Simulation summary

## trigonal N1 Ti2 (space group P-3m1, no. 164), same cell size and shape as Hf2N
HSE12s results
calculated band gap: 0.00 eV